First-principles data

Calculations on an O_i center in cubic titanium monocarbide [Fm-3m, no. 225] (lowest-energy site, O kicks out C and occupies its site, O coordinated by 6 Ti and 1 C, host C displaced off-lattice, O referenced to gas-phase O2) with DFT-r2SCAN (remark: not checked against measurements) yield a solution energy without ZPE correction of -1.15 eV and an E_sol (with ZPE) of -1.13 eV.

With PBEsol on r2SCAN geometries, we obtain for interstitial Ni in amorphous La2O3 (in charge state +2, E_F = (E_VBM + E_CBM)/2, averaged over the most favourable site per cell) (remark: not checked against measurements; a learned potential made the glass; the glass settled further in some cells; this method may prefer other sites) an E_sol (ref. bulk Ni) of 1.18 eV and an E_sol vs. isolated Ni atom of -4.28 eV.